Computed values

BaSrIrNiO6 in F-43m was studied in PET-OMat-S (machine-learned potential), where its average volume per atom equals 13.1 Å3/atom.
MgSc2Zn in P4mm was studied in HSEsol+SOC, where its average volume per atom equals 20.8 Å3/atom.
Within HSE03, LaAg4In in Cmmm is found to have an average volume per atom of 22.4 Å3/atom.
Within PET-MAD-S 1.6+D3(BJ) (machine-learned potential), KLiS in P-6m2 is found to have an average volume per atom of 22.4 Å3/atom.